r2SCAN run on La2Pt4Sn3Bi (space group P-4m2) finished: absorption cross section per particle volume (C_abs/V) for a small sphere immersed in water, 400 to 700 nm = 21 μm²/μm³, absorption cross section per particle volume (C_abs/V) for a small sphere immersed in water, 700 to 1350 nm = 6.4 μm²/μm³